Ca1 Cu6 Ge2 [P4/mmm], compare: mixture; RPBE; RPBE equilibrium volume 15.81 A^3/atom; RPBE formation energy -0.157 eV per atom